DFT-r2SCAN gives ZrAuCu4 in F-43m (-0.8% biaxial strain in the (111) plane) a lowest zone-center optical phonon frequency (negative if imaginary) of 106.7 cm⁻¹.